First-principles data

With PBEsol, we obtain for Ga4AlInN6 (R3) (-1% biaxial strain in the (11-20) plane) a calculated smallest direct gap of 1.787 eV. With r²SCAN-L, we obtain for CrAu6In intermetallic (No. 123) (magnetic moments reversed on every other (001) plane) (remark: doubtful: it includes the strain energy of another functional's geometry) an energy relative to the ferromagnetic start of -38.37 meV per Cr atom. With HSE06, we obtain for BaLuP2O8 (P-3m1) (at 4 GPa) a volume of 15 Å³/atom. With PBEsol, we obtain for scandium titanium nitride (Sc3Ti5N8) (No. 166) (-2% [1-100] uniaxial strain) a density of states within about 0.4 eV of the Fermi level of 0.338 states/eV per atom, an energy relative to the unstrained cell of 5.863 meV/atom and a uniaxial stress, positive in tension of -9.262 GPa. With AM05, we obtain for SrAl2O4 (P21/m) (remark: doubtful) a hole mass (harmonic mean over directions) of 1.037 m_e. Calculations on BaYCuTe2Se (No. 36) with PBEsol yield a mean electron mass of 0.61 m_e. With PET-OMat-S (machine-learned potential), we obtain for molybdenum cobalt silicide (MoCo3Si5) (No. 156) a bulk modulus of 159 GPa. Calculations on Cu2PbAs2 (I-42d) with HSE06 yield a density of states within about 0.2 eV of the Fermi level of 0.205 states/eV per atom.